First-principles data

Crystal	Symmetry	Case	Theory	Remark	Result
MoO(NH)Cl* → MoO(NH)* + Cl* on the Mo/N-terminated β-Mo2N(001) surface	-	-	harmonic transition-state theory on r2SCAN+rVV10//rev-vdW-DF2	the same calculation in rev-vdW-DF2 missed its lab check on barriers; the program warned about an electronic state	base-10 logarithm of the forward reaction rate constant in s⁻¹ at 200 °C 10.1; base-10 logarithm of the forward reaction rate constant in s⁻¹ at 300 °C 10.6; base-10 logarithm of the forward reaction rate constant in s⁻¹ at 400 °C 10.9; 300 °C reverse rate constant per site at unit coverages, log10(k/s⁻¹) 5.9
the aqueous cleavage of the W-O bond of WO2(OH)-OWO2OH (a cluster model of WO3) by Cl⁻	-	3 further explicit waters, etchant at 1 mol/L, an alternative to the lowest path found, a path on which the metal first binds the new group	PBE0-D3(BJ)/SMD//B3LYP-D4	this method missed its lab check; the metal has fewer neighbors than in many solids, so may react far more easily than its film; the metal may hold too few waters; ωB97M-V's barriers on metals are below measured ones; forms with a further bridge, which can be much lower, were left out	free energy of activation ΔG_act (25 °C, max. rise from reactants or any prior minimum) 47.4 kJ/mol
H-covered amorphous InGaZnO4 (15.5 H/nm², initially bare)	-	lateral cell area of 1.16 nm²	r2SCAN+rVV10	a rebuilt layer, which a real surface needn't reach; electrons probably enter the slab's conduction band, so it's sensitive to the cell and method; from a provisional projection; one patch of a glass that a learned potential made	bond-averaged ICOHP before surface treatment for the retained back bonds to oxygen of a raised surface gallium atom binding 1 added H -6.49 eV; post-modification average ICOHP of the intact back-bonds to O from a raised surface Ga coordinated to 1 added H -6.18 eV
the gas-phase ion-pair formation e⁻ + GaMe2Et → GaMe2⁺ + C2H5⁻ + e⁻	-	-	B2GP-PLYP-D3(BJ)//ωB97X-D3(BJ)	not checked against measurements	thermodynamic threshold energy at 0 K 9.19 eV
isolated neutral Cu–Pb atom pair	-	lowest-energy state found, with respect to the isolated atoms	scalar-relativistic MP2	not checked against measurements	interaction energy ΔE_int at 0.8 Å 509.7 eV; interaction energy ΔE_int at 0.9 Å 315.8 eV
gaseous AlHBr2⁺	-	doublet, cation of: dibromohydridoaluminium	ωB97X-D3(BJ)	-	zero-point vibrational energy 0.242 eV
clean Si(001)-2×1 at an in-plane strain of −1.5%	-	reaction Si2H6(g) → SiH3* + SiH3* (dissociative adsorption; the two halves go to facing atoms of two dimer rows) at whichever two nearby dimer atoms give the lowest path (bare Si and bare Si), 2.29 nm² slab cell	rev-vdW-DF2//r2SCAN+rVV10	r2SCAN+rVV10 missed its lab check on barriers; a state with two lone dangling bonds may have a lower, spin-polarized form	surface reaction barrier from the adsorbed reactant, E_act 0.50 eV; TS energy vs. separated reactants -0.10 eV; reverse barrier 1.65 eV; energetic span of the reaction path (largest rise from any state to a later one) 0.50 eV
hydroxylated (0001) surface of α-Al2O3 at a bridging OH coverage of 15.3 nm⁻²	-	band of the bend of OH bonded to two Al (the 3rd highest in wavenumber of 3 such; one mode per cell) at the reacting site after the step O-H* + SiMe3(NMe2) → O-SiMe3* + HNMe2, lateral cell size 1.4 nm²	GGA-PBEsol	not checked against measurements; the product may have lower forms; less sure, as it couples to atoms that were held; rough, from few k-points	sum of the two in-plane components of the infrared intensity per cell 62 km/mol
bare (111)-oriented iridium surface	-	Al atom (in CH3Al; bonded to C, and to 3 Ir of the surface) of reacted AlHMe2 (split into CH3Al (on Ir), H (on Ir) and CH3 (on Ir)), adsorbate coverage of 0.98 per nm²	r2SCAN+rVV10	other products may be lower	d(Al–C) 1.94 Å; shortest Al–Ir bond length to the surface 2.47 Å; longest Al–Ir bond length to the surface 2.52 Å; height above the topmost non-hydrogen atom of the adsorbate-free surface 1.9 Å
beta-N4Si3	-	N-site C adjacent to Si-site Ge, charge 0, spin 1/2, on the N site with 3 Si at a mean 1.73 Å, about Cs symmetry, nucleus: Ge with 3 N at 1.82 Å and 1 C at 1.86 Å, part of the defect, 1.86 Å from the atom with the most spin	r2SCAN on HSE06 geometries	the isotropic part lacks core polarization	a_iso(⁷³Ge) 21.0 MHz; ⁷³Ge dipolar hyperfine constant T (A∥ = a_iso + 2T) -0.75 MHz
reaction cyclo[C(CH3)CH2CH2CHCH]* → MeCpH* + H* on Si-terminated PtSi(011) (axes b < a < c)	-	MeCpH: 1-methylcyclopentadiene	harmonic transition-state theory on r2SCAN+rVV10//rev-vdW-DF2	the same calculation in rev-vdW-DF2 missed its lab check on barriers	base-10 logarithm of the forward reaction rate constant in s⁻¹ at 200 °C 3.8; base-10 logarithm of the forward reaction rate constant in s⁻¹ at 300 °C 5.6; base-10 logarithm of the forward reaction rate constant in s⁻¹ at 400 °C 6.8; 300 °C reverse rate constant per site at unit coverages, log10(k/s⁻¹) 0.1
a-SiCN:H with 39 at.% H (modeled as Si36N22C28H54)	-	reaction Si-N + H2 → Si-H + H-N of one molecule with one Si-N bond, one representative 1.78 Å bond, attacked Si coordinated by 3 N and 1 C, leaving N by 3 Si at 120° and 125° to that bond	rev-vdW-DF2 on r2SCAN+rVV10 geometries	the same calculation in r2SCAN+rVV10 missed its lab check on reaction energies; the glass is a bond-switching model	energy change on reaction, starting from the free gas and the gas-free glass (negative when favoured) 1.14 eV
gas-phase reaction MoOCl4 + H2O → MoOCl3(OH) + HCl	-	-	PBE0-D3(BJ)	not checked against measurements	reaction enthalpy change, ΔH_rxn (298 K) 11.1 kJ/mol; ΔS of reaction at T = 298 K and p = 1 bar 9 J/(mol K)
Al(CH3)3 on the Al/Sc-terminated (111) surface of Al3Sc	-	-	rev-vdW-DF2	-	change in zero-point energy upon adsorption 0.02 eV; net QTAIM charge on the adsorbate -0.31 e; work function change upon adsorption at one adsorbate per 1.16 nm² 0.07 eV; largest harmonic frequency of the adsorbed species 3001 1/cm
tetragonal (P42/nmc) ZrO2 with Cd on 9.38% of the cation sites and compensating vacancies on 4.69% of the O sites	-	stress-free, one quasi-random Zr29Cd3O61 cell	GGA-PBEsol	the same calculation in r2SCAN+rVV10 missed its lab check; the polar phase is strongly distorted; the tetragonal cell is distorted, and is tetragonal only on average	relative energy with respect to the ferroelectric Pca2_1 phase -57.8 meV per formula unit
vanadium-doped 2H-WSe2 (P63/mmc) at a doping level of 3.2×10²⁰ atoms/cm³ (2% W-site substitution)	-	neutral dopants periodically arranged in the layered bulk, cell fixed to the undoped r2SCAN+rVV10 one, spin-orbit interaction omitted	TASK on r2SCAN+rVV10 geometries	the same calculation in HSE06 missed its lab check; the sampled k-points may miss some valleys	m*_h,opt 0.874 mₑ; ω_p (unscreened) 0.713 eV
amorphous Ga-Zn oxide (Ga:Zn = 1:5)	-	Zn atom (bonded to 4 O; 2.35 Å from the defect) at an O vacancy holding two H (charge +2; as one H on metal and a hydroxyl; the missing O was bonded to 2 Ga and 1 Zn; nearest metals Ga at 1.4 Å, Zn at 1.9 Å, Ga at 2.3 Å, Zn at 3.6 Å and Zn at 3.6 Å)	r2SCAN meta-GGA	such values missed their lab check; a learned potential made the glass; includes a lasting rearrangement of the glass	⁶⁷Zn quadrupole coupling C_Q (eQV_zz/h) -16.5 MHz; electric field gradient asymmetry parameter 0.68
monoclinic HfO2	P21/c	B in an interstitial position, lowest-energy configuration for each charge state	HSE06 hybrid DFT	not checked against measurements	V_rel (q = -1, E_F = VBM) 3.6 Å³; V_rel (q = -1, E_F = CBM) 3.5 Å³; dΔE_f/dε for (001) in-plane biaxial strain (positive in tension), q = -1, ε_F = 0 at the VBM -233 meV/%; slope of defect formation energy vs. tensile strain, uniaxial stress along [100], charge -1, Fermi level at the valence band edge -35 meV/%
isolated neutral O–Sn atom pair	-	lowest-energy state found, with respect to the isolated atoms	scalar-relativistic Hartree-Fock	not checked against measurements	interaction energy ΔE_int at 0.2 Å 7506.2 eV; interaction energy ΔE_int at 0.25 Å 4636.8 eV; interaction energy ΔE_int at 0.3 Å 3040.6 eV; interaction energy ΔE_int at 0.35 Å 2107.8 eV; interaction energy ΔE_int at 0.4 Å 1521.6 eV; interaction energy ΔE_int at 0.45 Å 1116.4 eV
InLaNi2	Pmma	r2SCAN-relaxed structure, b < a < c	r2SCAN meta-GGA	-	G/A (ballistic) across (111) 0.440 ×10¹⁵ S/m²
reaction AlH(N(CH3)2)2* → Al(N(CH3)2)2* + H* on Al-terminated Al3Ti(110)	-	-	rev-vdW-DF2	this method missed its lab check	E_a from the adsorbed reactant 0.46 eV; transition-state energy relative to the gas-phase reactant -2.35 eV
a free-standing (011) film of 6 cation layers cut from polar orthorhombic (Pca21) ZrO2	-	polar axis c, with 1 × (OH⁻ added on the positive face and H⁺ added on the negative face) per 38 Å² cell	r2SCAN+rVV10	not checked against measurements; sensitive to the arrangement of H; the k-mesh can miss a band edge	EA (bulk band edge, positive polar face) 2.84 eV; bulk-based EA of the negatively polarized surface 1.81 eV
clean TiN (100) facet	-	MoCl5 adsorbed on a full inhibitor layer of aniline (bound by aniline → C6H6N* + ½ H2; 4.5 per nm²), lateral cell area: 1.78 nm²	r2SCAN+rVV10	not checked against measurements; it binds more strongly between the inhibitors; its electronic state is in doubt; the adsorbed precursor is ionized, so this holds only at about one per cell	adsorption energy for molecular (undissociated) adsorption, negative if favorable -1.22 eV
dissociation of adsorbed CHNH2 into CNH2* and H* on Si-terminated t-MoSi2(112) (tetragonal)	-	-	r2SCAN+rVV10//rev-vdW-DF2	not checked against measurements; the surface itself rearranges	reaction energy with each species adsorbed separately -0.22 eV
melt-quenched SiOCH thin film on bcc W(100)	-	53×10¹⁴ atoms/cm² in the layer, 2-sample average, 161 Å² lateral cell	r2SCAN meta-GGA	not checked against measurements; a learned potential made the layer; the bare face reconstructs in this cell; a lower electronic state was found but not used	k∥-conserving fraction of electron reflection 0.44; electron interband reflection coefficient 0.42
adsorbed layer of N(CH3)2 on Si-terminated TaSi2(10-12)	-	simulation cell of 1.53 nm² in the surface plane	rev-vdW-DF2	not checked against measurements	Ē_f per adsorbate (θ = 0.7 nm⁻², zero of energy: CH4(g), NH3(g), H2(g)) 0.60 eV; Ē_f per adsorbate (θ = 1.3 nm⁻², zero of energy: CH4(g), NH3(g), H2(g)) 0.63 eV; Ē_f per adsorbate (θ = 2.0 nm⁻², zero of energy: CH4(g), NH3(g), H2(g)) 0.65 eV; Ē_f per adsorbate (θ = 2.6 nm⁻², zero of energy: CH4(g), NH3(g), H2(g)) 0.79 eV; Ē_f per adsorbate (θ = 3.9 nm⁻², zero of energy: CH4(g), NH3(g), H2(g)) 0.95 eV
gas-phase reaction e + SiCl(NH2)3 → Si(NH2)3 + Cl⁺ + 2e	-	-	B2GP-PLYP-D3(BJ)//ωB97X-D3(BJ)	not checked against measurements	thermodynamic threshold energy at 0 K 17.94 eV
polar Pca2₁ ZrO2 containing Ba on 3.12% of cation sites together with compensating O-site vacancies on 1.56% of O sites	-	(001) layer strained biaxially by +1%, random alloy modelled by a single Zr31BaO63 SQS, no domain walls, long axis as 1 and polarization direction as 3, fluorite taken as the nonpolar reference	r2SCAN+rVV10	-	clamped-ion piezoelectric constant e33 0.59 C/m²; ion-relaxation contribution to e33 -2.49 C/m²; clamped-ion elastic constant C33 400 GPa
the aqueous cleavage of the In-O bond of InF2(H2O)-OIn(OH)2(H2O) (a cluster model of In2O3) by OH⁻	-	3 further explicit waters, etchant at 1 mol/L, hydrolysis	LC-ωPBE-D3(BJ)/SMD//B3LYP-D4	this method missed its lab check; includes the metal's uptake of water; the metal may hold too few waters; forms with a further bridge, which can be much lower, were left out	relative Gibbs energy of the pre-reactive complex (25 °C, separated reactants as zero) -80.7 kJ/mol; ΔG(separated reactants → TS) at 25 °C for In–O rupture -39.5 kJ/mol; Gibbs energy ΔG of the post-reactive complex relative to the reactants at infinite separation (25 °C) -50.5 kJ/mol
one N2 molecule on free-standing graphene with a six-atom hole (one ring) whose 6 rim atoms are replaced by N	-	in its physisorption well on the way in	r2SCAN+rVV10	-	center-of-mass distance from the midplane of the sheet 2.25 Å; centre-of-mass distance from the centre of the defect measured parallel to the sheet 0.03 Å; acute angle between the molecule's axis and the sheet's normal 89 degrees; charge carried by the molecule according to Bader partitioning -0.01 e; shortest distance from the molecule's N to the sheet's N 3.23 Å; N-N bond length in the molecule 1.099 Å
Me-amd* + SiH2* formation from SiH2N(C(CH3)(NCH3))(CH3)* on a (111)-oriented Cu surface	-	Me-amd: N,N'-dimethylacetamidinate	RPBE//rev-vdW-DF2	-	E_a from the adsorbed reactant 0.88 eV
interstitial H in non-crystalline In-Zn oxide of metal ratio In:Zn = 2:1	-	charge +1, H bonded to an O whose neighbours are Zn at 2.14 Å, In at 2.17 Å, In at 2.27 Å, next O at 1.97 Å from the H	r2SCAN meta-GGA	a learned potential made the glass; this method's wavenumbers just missed their lab check	harmonic O-H stretching frequency 3508 1/cm; O–H bond distance 0.977 Å; QTAIM charge of H 0.60 e